{"compound": "monoclinic hafnium(IV) oxide", "system": "Ta–Mg defect pair (Ta_Hf–Mg_Hf), minimum-energy configuration at every charge state", "method": "r²SCAN", "remark": "the supercell may bias an open shell's anisotropy; not checked against measurements", "P_min (q = -2, E_F at VBM), lowest principal value of the elastic dipole tensor P_ij (P > 0 for expansion) [eV]": -6.5, "elastic dipole tensor, middle principal component, q = -2, E_F at VBM, positive if the defect expands the lattice [eV]": -1.8, "elastic dipole tensor, max. principal value (q = -2, E_F at VBM, > 0 for expansion) [eV]": 5.4}
{"compound": "theta-aluminum(III) oxide", "system": "Mg–Mg defect pair (Mg_Al–Mg_Al), minimum-energy configuration at every charge state", "method": "DD-r2SCAN", "remark": "the supercell may bias an open shell's anisotropy; not checked against measurements", "P_min (q = +1, E_F at VBM), lowest principal value of the elastic dipole tensor P_ij (P > 0 for expansion) [eV]": 10.5, "elastic dipole tensor, middle principal component, q = +1, E_F at VBM, positive if the defect expands the lattice [eV]": 19.9, "elastic dipole tensor, max. principal value (q = +1, E_F at VBM, > 0 for expansion) [eV]": 22.2}
{"compound": "wurtzite GaN", "space_group": "P63mc", "system": "Mg on Ga's site next to Mg on Ga's site, in its lowest form at each charge", "method": "DD-r2SCAN", "remark": "the pair may not be bound; not checked against measurements", "P_min (q = -2, E_F at VBM), lowest principal value of the elastic dipole tensor P_ij (P > 0 for expansion) [eV]": 7.7, "elastic dipole tensor, middle principal component, q = -2, E_F at VBM, positive if the defect expands the lattice [eV]": 7.9, "elastic dipole tensor, max. principal value (q = -2, E_F at VBM, > 0 for expansion) [eV]": 10.5}
{"compound": "hafnium(IV) silicate", "space_group": "I4₁/amd", "system": "Ti–Al defect pair (Ti_Hf–Al_Si), minimum-energy configuration at every charge state", "method": "DD-r2SCAN", "remark": "not checked against measurements", "P_min (q = -1, E_F at VBM), lowest principal value of the elastic dipole tensor P_ij (P > 0 for expansion) [eV]": -5.5, "elastic dipole tensor, middle principal component, q = -1, E_F at VBM, positive if the defect expands the lattice [eV]": -5.0, "elastic dipole tensor, max. principal value (q = -1, E_F at VBM, > 0 for expansion) [eV]": 5.2}
{"compound": "4H-carborundum", "system": "Ti–F defect pair (Ti_Si–F_C), minimum-energy configuration at every charge state", "method": "HSE06", "remark": "not checked against measurements", "P_min (q = +3, E_F at VBM), lowest principal value of the elastic dipole tensor P_ij (P > 0 for expansion) [eV]": 0.1, "elastic dipole tensor, middle principal component, q = +3, E_F at VBM, positive if the defect expands the lattice [eV]": 15.9, "elastic dipole tensor, max. principal value (q = +3, E_F at VBM, > 0 for expansion) [eV]": 18.5}
{"compound": "zinc-blende GaAs", "space_group": "F-43m", "system": "Si on As's site next to a vacancy of Ga, in its lowest form at each charge", "method": "DD-r2SCAN", "remark": "the pair may not be bound", "P_min (q = -3, E_F at VBM), lowest principal value of the elastic dipole tensor P_ij (P > 0 for expansion) [eV]": -9.5, "elastic dipole tensor, middle principal component, q = -3, E_F at VBM, positive if the defect expands the lattice [eV]": -3.5, "elastic dipole tensor, max. principal value (q = -3, E_F at VBM, > 0 for expansion) [eV]": -3.5}
{"compound": "wurtzite aluminium nitride", "space_group": "P6₃mc", "system": "Ti–S defect pair (Ti_Al–S_N), minimum-energy configuration at every charge state", "method": "HSE06", "remark": "not checked against measurements", "P_min (q = +1, E_F at VBM), lowest principal value of the elastic dipole tensor P_ij (P > 0 for expansion) [eV]": 19.7, "elastic dipole tensor, middle principal component, q = +1, E_F at VBM, positive if the defect expands the lattice [eV]": 21.0, "elastic dipole tensor, max. principal value (q = +1, E_F at VBM, > 0 for expansion) [eV]": 21.8}
{"compound": "ordered Hf₀.₅Zr₀.₅O₂", "space_group": "Pc", "system": "Ta–La defect pair (Ta_Hf–La_Hf), ordered alloy, lowest-energy configuration for each charge state", "method": "HSE06", "remark": "the spin is unsure; not checked against measurements", "P_min (q = -2, E_F at VBM), lowest principal value of the elastic dipole tensor P_ij (P > 0 for expansion) [eV]": 11.4, "elastic dipole tensor, middle principal component, q = -2, E_F at VBM, positive if the defect expands the lattice [eV]": 15.4, "elastic dipole tensor, max. principal value (q = -2, E_F at VBM, > 0 for expansion) [eV]": 29.3}